Simulation summary

[r2SCAN+rVV10] bismuth scandium sulfide BiScS2 (space group P3m1, #156): optical absorption per unit volume of a small spherical particle in water between 400 and 700 nm = 13 μm²/μm³, optical absorption per unit volume of a small spherical particle in water between 700 and 1350 nm = 11 μm²/μm³